Calculated properties

ZrAl2 (Fd-3m), (311) surface
functional: r²SCAN
surface energy γ: 1.79 J/m^2

Mg15BeSi16As32 (101) (P-4)
functional: r²SCAN
surface energy γ: 0.76 J/m^2

Ba4AgCu3S4F4 (P-42m), (110) surface
functional: r²SCAN
surface energy γ: 0.73 J/m^2

YRhGeO5 (Pbam), (201) surface
functional: r²SCAN
surface energy γ: 1.52 J/m^2